At the HSE06 level, Mg_Ti-N_O in anatase (TiO2) (charge 0, spin 1/2, about Cs symmetry, nucleus: N with 1 O at 1.36 Å and 2 Ti at 1.95 to 2.02 Å, part of the defect and with the most spin) shows a smallest-magnitude principal value of the ¹⁴N hyperfine tensor of -7.76 MHz, a principal component of A(¹⁴N) with the second-largest magnitude of -11.6 MHz, a ¹⁴N hyperfine A-tensor eigenvalue with the largest absolute value of 97.1 MHz and a core spin-polarisation contribution to the ¹⁴N Fermi contact term of -36.2 MHz.

At the ωB97X-D3(BJ) level, gaseous TeH(NiPr2) (name: (diisopropylamido)hydridotellurium) shows a centre-to-ligand Te–H distance of 1.670 Å, a d(Te–N) of 1.995 Å and a H–Te–N interatomic angle of 100 deg.